formula & symmetry & case & functional & remark & minimum fluorine–boron separation within the combined coordination environment of F and its starting site [Å] & F–B stretching force constant for the nearest B among the neighbors of F and of its initial site [eV/Å²] & d(F–B) for the 2nd–3rd closest B neighboring F or its starting site [Å] & F–B stretching force constant for the 2nd to 3rd nearest B atoms among the neighbors of F and of its initial site [eV/Å²] & fluorine–boron separation for the 4th closest B in the combined coordination environment of F and its unrelaxed site [Å] & stretching constant k(F–B) for the 4th nearest B among atoms neighboring F or its starting site [eV/Å²] \\
\hline
cubic BAs & F$\bar{4}$3m & F-on-As substitution, off-site F, q = +1, total spin moment 1 μ$_B$ & DFT-PBEsol & from a small supercell, whose images affect the defect strongly & 1.43 & 17.4 & 2.64 & -0.3 & 2.67 & 0.1 \\